Calculated properties

Formula	Space group	System	Functional	Remark	Result
gas-phase reaction ZnCl(OH) → Zn(OH) + Cl	-	-	a collision-limit estimate on ωB97M(2)//PBE0-D3(BJ)	not checked against measurements	maximum possible log10 k∞ at 200 °C, k∞ in s⁻¹ -31.4; maximum possible log10 k∞ at 300 °C, k∞ in s⁻¹ -23.1; maximum possible log10 k∞ at 400 °C, k∞ in s⁻¹ -17.2
Al single atom on free-standing 1H-phase MoS2 monolayer with one Re dopant occupying one Mo site	-	adsorbed state, 81-atom supercell of the sheet	HSE06+rVV10 on r²SCAN+rVV10 geometries	-	HOMO energy referenced to vacuum at the atom-bearing face -4.93 eV; lowest unoccupied molecular orbital (LUMO) energy with respect to the vacuum on the atom's side of the sheet -4.12 eV
clean Cu(111)	-	Cl atom (bonded to Ta, and to Cu of the surface; one of 4 alike) of intact adsorbed TaCl5, adsorbed at a surface density of 1.14 × 10¹⁴ per cm²	r²SCAN+rVV10	-	Cl-Ta bond distance 2.42 Å; d(Cl–Cu_surf) 2.42 Å; vertical offset Δz from the highest non-H atom of the pre-adsorption surface 2.4 Å
substitutional O atom in the top layer of Ru(10-11)	-	O shifts off the site during geometry optimization	rev-vdW-DF2	-	perpendicular height of oxygen measured from the outermost atoms of the clean surface 0.81 Å; off-centre displacement of the oxygen atom 2.23 Å; distance between O and the closest Ru atom 2.01 Å; Bader charge on O -0.85 e; maximum relaxation distance of any host atom 0.11 Å
rhombohedral LaNi2Si	R-3m, No. 166	J ⟂ [11-20] within the (0001) surface plane, single crystal, Fuchs-Sondheimer-type diffuse surfaces with p = 0	r²SCAN + a Boltzmann size-effect model	not checked against measurements; its bulk resistivity comes from a calculation that missed its lab check	ρ_film (5 nm, 295 K) 16.7 micro-ohm cm; ρ_film (10 nm, 295 K) 14.4 micro-ohm cm; ρ_film (20 nm, 295 K) 13.2 micro-ohm cm
amorphous In-Ga-Zn oxide (In:Ga:Zn = 1:3:6)	-	O atom (neighbours Ga at 1.82 Å (which has 4 O), Ga at 1.83 Å (4 O), Zn at 2.17 Å (5 O); 2.45 Å from the defect) at interstitial H (charge -1; as H on metal; nearest metals Ga at 1.6 Å, Zn at 1.9 Å, Zn at 2.6 Å, Ga at 2.7 Å and Ga at 3.1 Å)	r²SCAN	not checked against measurements; a learned potential made the glass; usually not the lowest form at this charge; without the cell's charged background, about 0.2 eV higher per unit of positive charge; with the core hole its sign may differ	O 1s XPS binding energy shift (initial-state approximation) referenced to the mean of all O sites in the defect-free film -0.45 eV; initial-state O 1s core-level binding energy shift relative to the same atom in the defect-free structure -1.08 eV
two-atom system of uncharged K and Ir in free space	-	ΔE = E_pair − ΣE_atom, lowest electronic state identified	scalar-relativistic ωB97M-V	not checked against measurements; lacks spin-orbit coupling, which matters here	pair interaction energy at an interatomic distance of 1.6 Å 7.568 eV; pair interaction energy at an interatomic distance of 1.8 Å 2.374 eV; pair interaction energy at an interatomic distance of 2 Å 0.390 eV; pair interaction energy at an interatomic distance of 2.2 Å -0.707 eV
gaseous Ge2⁺	-	quartet, cation of: digermanium	B2GP-PLYP-D3(BJ)//ωB97X-D3(BJ)	the doublet is spin-contaminated, so the true gap may differ much	doublet-state electronic energy with respect to the quartet state 0.32 eV
reaction W(CH3)6(g) + 2 SiH3CH3(g) → WSi2(s) + C2H6(g) + 6 CH4(g)	-	-	rev-vdW-DF2	this method missed its lab check, putting depositions too far uphill	E_elec(products) − E_elec(reactants) -8.37 eV; Gibbs free energy of reaction at 200 °C and 1 bar partial pressure of each gas -10.07 eV; Gibbs free energy of reaction at 300 °C and 1 bar partial pressure of each gas -10.50 eV; Gibbs free energy of reaction at 400 °C and 1 bar partial pressure of each gas -10.90 eV
HfF4(100) with one added HfF4 unit	-	reaction Hf* + 4 F* + 3 Al(CH3)3(g) → HfF(CH3)3(g) + 3 AlF(CH3)2(g) at the added Hf atom (originally bonded to 6 F), surface unit cell of 1.52 nm²	RPBE//r²SCAN+rVV10	r2SCAN+rVV10 missed its lab check on which materials etch	energy change of the overall reaction per etched atom 0.71 eV
reaction [Ti(C6H5O7)(OH)(H2O)2](aq) ⇌ [Ti(C6H5O7)(OH)2(H2O)]⁻(aq) + H⁺(aq)	-	ligand, in any protonation state: citrate	ωB97M-V/SMD//B3LYP-D4 with 12 explicit outer waters	this method missed its lab check; the method's mean absolute error on like measurements is 1.6 log units	acid ionization constant (pK_a) at 25 °C 4.2; standard molar Gibbs energy of reaction at 25 °C 23.9 kJ/mol
O at an interstitial site in amorphous In-Ga-Zn oxide (In:Ga:Zn = 1:3:2 at. ratio)	-	site forming a peroxide in charge state 0, one O bonded to Ga (1.92 Å) and Zn (2.12 Å), the other to Ga (1.89 Å) and Zn (2.00 Å)	HSE06 (relaxed in HSE06)	a learned potential made the glass; not checked against measurements, and a related check on crystals missed; the RPA puts such levels lower in energy; one site in one model	trap depth Ec − Et (0/2-) 1.11 eV
dried a-SiO2 with strained, exposed Si atoms and 1.4 free OH groups per nm²	-	O atom (in OH; bonded to H, and to Si of the surface; accepting an H bond from O, donating an H bond to O) of reacted H2O (split into OH (on Si) and H (on O)), adsorbed at a surface density of 0.69 × 10¹⁴ per cm²	PBEsol ΔSCF on r²SCAN+rVV10 geometries	its lab check passed, but had no case like this; one small patch, and a learned potential made the glass; the surface is metastable, as it has a lower form; other products may be lower	O 1s binding energy (referenced to the vacuum level of the adsorbate-free surface, calibrated to one measured line) 538.87 eV; ΔEB(O 1s) relative to the substrate line 0.69 eV
bixbyite diindium trioxide	Ia-3, No. 206	Fe_In-V_In associate, lowest-energy state along the hop path	r²SCAN	a rival form or path lies close; the supercell may bias an open shell's anisotropy; not checked against measurements	lowest principal value of the defect elastic dipole, q = -3, Fermi energy at the valence-band maximum (expansion positive) -0.7 eV; intermediate principal value of the force dipole tensor (elastic dipole, positive for dilation of the crystal) in the -3 charge state, EF at the valence band top -0.2 eV; highest principal component of the elastic dipole tensor, P_max (charge state -3, Fermi level at the valence band maximum, positive for expansion of the host) 5.7 eV
the reaction CCHNHC* → CCHNC* + H* on Ni(111)	-	-	RPBE//rev-vdW-DF2	-	energy barrier for the surface reaction from the adsorbed initial state 1.65 eV
single Y atom on suspended single-layer 1T-SnS2 with one V_S in the top face	-	as adsorbed, bottom-side approach	r²SCAN+rVV10	this method missed its lab check	h above the central plane of the sheet -1.89 Å
defect complex of an oxygen vacancy and an added hydrogen atom near the a-SiO2/a-InGaZnO4 heterointerface	-	depth in a-SiO2 = 0.3 Å, relative to interface 1	r²SCAN	one site in one model; a nearby site is lower; a lower state of another sort isn't counted; the passivant doesn't stay bonded at the defect; binding against interstitial H probably comes from the glass's unlike sites, not an attraction; its depth differs with its charge; not checked against measurements	Eb (positive if bound) vs. interstitial H 4.1 Å into amorphous SiO2, EF at mid-gap of amorphous InGaZnO4 0.51 eV
hafnon (hafnium(IV) silicate)	-	V_Hf center, charge state 0	r²SCAN	such values missed their lab check	O 1s ΔBE (initial state, defective minus perfect crystal, 2-atom average at 1.9 Å from the defect center) 2.02 eV; O 1s ΔBE (initial state, defective minus perfect crystal, 2-atom average at 2.2 Å from the defect center) -1.32 eV; O 1s ΔBE (initial state, defective minus perfect crystal, 2-atom average at 2.3 Å from the defect center) 2.47 eV; O 1s ΔBE (initial state, defective minus perfect crystal, 2-atom average at 2.5 Å from the defect center) -0.71 eV; Si 2p ΔBE (initial state, defective minus perfect crystal, 2-atom average at 3.0 Å from the defect center) 0.17 eV; Si 2p ΔBE (initial state, defective minus perfect crystal, 2-atom average at 3.5 Å from the defect center) 0.22 eV
cubic ruthenium monoaluminide	Pm-3m, No. 221	Zr_Al center	r²SCAN	not checked against measurements	formation energy relative to the most stable Zr site in the extreme Ru-rich limit, where a native defect has zero formation energy 0.00 eV; formation energy relative to the most stable Zr site in the extreme Al-rich limit, where a native defect has zero formation energy 0.00 eV; E_f − E_f,min for Zr sites at mid-range chemical potentials 0.00 eV
Ge–Ge bond oxidation in GeH2(GeH3)-GeH3 (a germanium cluster model) by H2O2 in aqueous solution	-	oxidation by a one-step mechanism, 1 mol dm⁻³ etchant, 3 explicit water molecules added	LC-ωPBE-D3(BJ)/SMD//B3LYP-D4	this method missed its lab check; B3LYP-D4 and ωB97M-V disagree, so the saddle may be misplaced; ωB97M-V's barriers for Ge and SiGe are far above those from measured etch rates	Gibbs free energy barrier at 25 °C (largest rise from the reactants or any preceding minimum) 209.2 kJ/mol; log10(k_Eyring/s⁻¹) per bond at 25 °C with 1 mol/L etchant -23.9
wz-AlN:Zn,Hf with 12.5% Zn and 12.5% Hf as percentages of all cation sites	-	fully relaxed, single Al36Zn6Hf6N48 SQS, single domain	r²SCAN	the same calculation in r2SCAN+rVV10 missed its lab check	piezoelectric modulus d33 11.4 pm/V; piezoelectric modulus d31 -4.3 pm/V; piezoelectric modulus d15 -2.6 pm/V; d33,f with in-plane substrate clamping, along c 7.66 pm/V
the gas-phase dissociative electron attachment e⁻ + SiClBr3 → SiBr3⁻ + Cl	-	-	B2GP-PLYP-D3(BJ)//ωB97X-D3(BJ)	not checked against measurements	thermochemical threshold at 0 K 1.37 eV
gaseous Mo(C6H6)2	-	name: bis(benzene)molybdenum	binary-encounter-Bethe (BEB) theory on Hartree-Fock orbitals with an ωB97M-V threshold	not checked against measurements; Hartree-Fock's electronic state may differ from DFT's	total electron ionization cross section at 8 eV 3.15 Å²; total electron ionization cross section at 10 eV 5.29 Å²; total electron ionization cross section at 12 eV 7.79 Å²; total electron ionization cross section at 15 eV 11.6 Å²; total electron ionization cross section at 20 eV 18.2 Å²; total electron ionization cross section at 30 eV 27.5 Å²
OSG (SiCOH) with one methyl group per Si atom (modeled as Si22C22O33H66)	-	one He atom	rev-vdW-DF2 on r²SCAN+rVV10 geometries	not checked against measurements; the glass is a bond-switching model; in some cells the top is approximate, as no saddle converged	median permeation barrier over 5 cells (highest point on the lowest-barrier path through the glass, relative to the free gas) 0.20 eV; median diffusion barrier over 5 cells (highest point on the lowest-barrier path through the glass, relative to the lowest-energy site) 0.25 eV
isolated slab with 2 metal-atom layers built from bulk ferroelectric Pca21 ZrO2 in the (100) orientation	-	polar axis along c, clean surfaces	r²SCAN+rVV10	not checked against measurements; the film left that phase as it relaxed, and what it became depends on the search	cation layer 1 effective coordination number (layers numbered from the surface, mean of top and bottom) 4.3
Si(100)-(2×1), with one H on each dimer atom	-	MoO2Br2 adsorbed, 1.18 nm² cell, gas at 10 Pa	transition-state theory on HSE06-D3(BJ)//r²SCAN+rVV10	not checked against measurements	common logarithm of the fraction of sites occupied by the intact molecule at equilibrium at 250 °C, disregarding reactions -7.0
cubic Y2O3	Ia-3	N on O's site, charge +2, spin 1/2, about C1 symmetry, nucleus: Y with 5 O at 2.20 to 2.27 Å and 1 N at 2.30 Å, 2.3 Å from the atom with the most spin	HSE	-	spin density integrated over the atom's Voronoi cell -0.005 electrons; net s-electron spin within the atom's projector augmented-wave sphere -0.001 electrons; p-projected spin magnetization within the atom's PAW sphere -0.005 electrons; integrated d spin density inside the atomic PAW sphere -0.008 electrons; f-orbital spin population in the atom's PAW sphere 0.001 electrons
amorphous WO3 with 4.1 × 10¹⁴ OH/cm² (model of W native oxide)	-	reaction O-H* + hexyne → O-(hexyne·H)* (hexyne = 3-hexyne), 1.46 nm² surface unit cell	optB88-vdW//r²SCAN+rVV10	not checked against measurements; one patch of a glass that a learned potential made	reaction energy from the separated reactants to the adsorbed products, with the surface annealed -1.86 eV
aqueous species Sn(C2H3N3)(H2O)3²⁺	-	seesaw, singlet, ligand bound by 1 ring N, protonated at ring N; ligand, in any protonation state: 1,2,4-triazole	ωB97M-V/SMD//B3LYP-D4 with 12 explicit outer waters	-	total IAO charge on the outer water molecules 0.50 e
low-density non-crystalline InGaZnO4 (mass density 5.24 g/cm³)	-	O atom (bonded to 3 In and 1 Ga; 2.72 Å from the defect) at an O vacancy holding one H (charge -1; as H on metal; the missing O was bonded to 1 In, 1 Ga and 1 Zn; nearest metals Ga at 1.8 Å, Zn at 2.1 Å, In at 2.3 Å, Zn at 2.9 Å and Zn at 3.2 Å)	LAK on r²SCAN geometries	such values missed their lab check; a learned potential made the glass; it may ionize in a larger cell; metals trap two of the electrons, and in HSE06 such forms are almost never as stable as charge +1	¹⁷O NMR quadrupolar coupling parameter C_Q 3.54 MHz
Cl_i in a-In-Zn-O (In:Zn = 1:3)	-	averaged over sites, EF = CBM, ½Cl2 reference	r²SCAN	a learned potential made the glass; not checked against measurements	formation energy in charge state -1 -0.35 eV
wz-GaN:Ca,Ti with 25% Ca and 25% Ti as percentages of all cation sites	-	fully relaxed, single Ga24Ca12Ti12N48 SQS, single domain	r²SCAN+rVV10	-	clamped-ion piezoelectric constant e33 -0.85 C/m2; internal-strain part of the piezoelectric stress constant e33 2.36 C/m2; clamped-ion elastic constant C33 324 GPa